{"formula": "hexagonal tungsten disilicide", "xc": "r2SCAN meta-GGA", "formation energy [eV atom⁻¹]": -0.23, "experiment": "WSi2 (I4/mmm): formation enthalpy -22.2 kcal/mol (298 K, listed as formation energy)"}
{"formula": "monoclinic LaCO", "sg": "No. 12", "xc": "r2SCANh", "computed smallest valence-to-conduction band separation at the same k-point [eV]": 4.22, "calculated density [g/cm^3]": 5.36, "energy relative to competing phases [meV/atom]": 24}
{"formula": "monoclinic Ag₂CdSiSeS₃", "sg": "No. 8", "xc": "r2SCAN meta-GGA", "V/N [Å³/atom]": 23.0}
{"formula": "Sn3Te4", "sg": "Pm-3m", "xc": "r2SCAN meta-GGA", "shear modulus of elasticity [GPa]": 12, "E-modulus [GPa]": 32}
{"formula": "infinite-layer SrCuO2", "sg": "P4/mmm", "xc": "Boltzmann equation in r2SCAN+U", "remark": "without scattering by spins", "r2SCAN+U Boltzmann-transport phonon thermal conductivity anisotropy factor (highest/lowest direction) at room temperature": 1.89, "smallest principal value of the lattice thermal conductivity tensor at room temperature from the Boltzmann transport equation with r²SCAN+U [W m⁻¹ K⁻¹]": 6.35, "directionally averaged κL at room temperature (BTE, r2SCAN+U) [W m⁻¹ K⁻¹]": 10.15, "κl,avg at room temperature and grain size d = 50 nm from r²SCAN+U [W m⁻¹ K⁻¹]": 6.4}
{"formula": "trigonal LaAlGe₂", "sg": "No. 164", "xc": "anisotropic Eliashberg theory in PBEsol", "superconducting transition temperature from anisotropic Eliashberg theory [K]": 3.2}
{"formula": "Ca2CuBe2P3", "sg": "P63/mmc", "xc": "r2SCANh", "computed bandgap [eV]": 0.46}
{"formula": "tetragonal Zr₂Zn", "sg": "No. 139", "xc": "r2SCAN meta-GGA", "width of the energy window where the principal components of Re ε differ in sign [eV]": 0.00, "chroma C*": 1, "perceptual lightness L*": 79, "a* value": 1, "color coordinate b*": -1, "lowest plasma energy ħω_p over all polarisations [eV]": 3.45}
{"formula": "Ni3AlO6", "sg": "P-3m1", "xc": "r2SCAN, harmonic", "r2SCAN frequency of the highest-lying Γ phonon before the LO-TO correction [1/cm]": 795, "phonon ω_min (r2SCAN, negative if imaginary, else 0) [1/cm]": -210, "minimum optical phonon frequency at q = 0 (r2SCAN, imaginary given as negative) [1/cm]": -149, "highest frequency in the r²SCAN phonon dispersion [1/cm]": 801, "lowest phonon frequency at cell-doubling wave vectors from r2SCAN (negative values denote imaginary modes) [1/cm]": -210}
{"formula": "monoclinic Zn₂Sn₂SbP₃", "sg": "No. 5", "xc": "r2SCAN+rVV10", "r2SCAN phonon thermal conductivity in the a direction at room temperature from Boltzmann transport theory [W m⁻¹ K⁻¹]": 17.92, "κph(300 K) parallel to b from the Peierls–Boltzmann equation at the r²SCAN level [W m⁻¹ K⁻¹]": 17.60, "κph ∥ c (300 K, BTE, r2SCAN) [W m⁻¹ K⁻¹]": 20.07, "κ-weighted median phonon MFP (r2SCAN, BTE, 300 K) [nm]": 231.9, "direction-averaged phonon thermal conductivity of the isotopically pure crystal at room temperature from the Boltzmann transport equation with r2SCAN [W m⁻¹ K⁻¹]": 19.84, "four-phonon contribution to the total scattering rate of heat-carrying phonons at room temperature (BTE, r2SCAN) [%]": 14.0}
{"formula": "rhombohedral LiBa₂Pd", "sg": "No. 160", "xc": "r2SCAN+rVV10", "remark": "the magnetic order is undecided", "magnetic moment per atom [μ_B/atom]": 0.04}
{"formula": "Ge(SeO3)2", "sg": "P21/c", "xc": "HSE06 with spin-orbit coupling", "HSE06 direct–fundamental gap difference including SOC [eV]": 0.03, "HSE06 band gap reduction due to spin-orbit coupling [eV]": 0.01}
{"formula": "tetragonal Cd₄BeS₅", "sg": "No. 82", "xc": "r2SCAN meta-GGA", "r2SCAN phonon thermal conductivity in the a direction at room temperature from Boltzmann transport theory [W m⁻¹ K⁻¹]": 6.30, "κph(300 K) parallel to b from the Peierls–Boltzmann equation at the r²SCAN level [W m⁻¹ K⁻¹]": 6.30, "κph ∥ c (300 K, BTE, r2SCAN) [W m⁻¹ K⁻¹]": 5.11, "κ-weighted median phonon MFP (r2SCAN, BTE, 300 K) [nm]": 200.9, "direction-averaged phonon thermal conductivity of the isotopically pure crystal at room temperature from the Boltzmann transport equation with r2SCAN [W m⁻¹ K⁻¹]": 6.02, "four-phonon contribution to the total scattering rate of heat-carrying phonons at room temperature (BTE, r2SCAN) [%]": 11.7}
{"formula": "tetragonal YMn₂Si₂", "sg": "No. 139", "xc": "r2SCAN meta-GGA", "attenuation length at a wavelength of 30.4 nm from time-dependent DFT [nm]": 20.1, "attenuation length at a wavelength of 58.4 nm from time-dependent DFT [nm]": 27.3, "TDDFT reflectance at 30.4 nm [%]": 0.98, "TDDFT reflectance at 58.4 nm [%]": 5.6}
{"formula": "NaTi2(AsO4)3", "sg": "R-3c", "xc": "HSE06 hybrid DFT", "computed smallest valence-to-conduction band separation at the same k-point [eV]": 4.41, "calculated density [g/cm^3]": 3.52, "energy relative to competing phases [meV/atom]": -24}
{"formula": "Ga2AlAsTe3", "sg": "Cm", "xc": "HSE06 hybrid DFT", "computed smallest valence-to-conduction band separation at the same k-point [eV]": 1.38, "computed band gap with SOC [eV]": 1.17, "calculated density [g/cm^3]": 5.13, "energy relative to competing phases [meV/atom]": 49}